First-principles data

the reaction Ru(dmbd)* → Ru(CH3C(CH)C(CH2)CH3)* + H* on Ru(10-15) (dmbd: 2,3-dimethylbutadiene) was studied in rev-vdW-DF2 (remark: this method missed its lab check), where its activation energy from the adsorbed reactant equals 0.67 eV.